DFT results

Cl_ad on the S-terminated surface of free-standing monolayer MoSSe (Janus 2H) was studied in r²SCAN+rVV10, where its stable defect charge q (EF = midgap) equals 0.00 e.